First-principles data

When the reaction Ti(CH3CH(CH3)O)(NH3)* → Ti(CH3CH(CH3)O)(NH2)* + H* on N/Ti-terminated TiN(100) is calculated with harmonic transition-state theory on RPBE//rev-vdW-DF2 (remark: the barrier may be too low, as DFT didn't follow the whole path), the log10 k_fwd (s⁻¹) at 200 °C is 9.8, the log10 k_fwd (s⁻¹) at 300 °C is 10.3, the log10 k_fwd (s⁻¹) at 400 °C is 10.6 and the common logarithm of the rate constant of the back reaction in s⁻¹ per site, at 300 °C and unit coverages is 3.0.
When the reaction O-H* + RuO4 → O-RuO3(OH)* on amorphous HfO2 with 6.7 OH per nm² (1.19 nm² cell, gas at 10 Pa) is calculated with transition-state theory on rev-vdW-DF2//r2SCAN+rVV10 (remark: this method missed its lab check on sticking probabilities; a structure isn't fully relaxed; one patch of a glass that a learned potential made; the product can fall back, so it assumes a further step that takes 1 s), the log10 of the site-normalized net reaction rate in s⁻¹ at 150 °C, with competing channels neglected is -17.4, the log10 of the site-normalized net reaction rate in s⁻¹ at 250 °C, with competing channels neglected is -16.7, the log10 of the site-normalized net reaction rate in s⁻¹ at 350 °C, with competing channels neglected is -16.3 and the log10 of the site-normalized net reaction rate in s⁻¹ at 450 °C, with competing channels neglected is -15.9.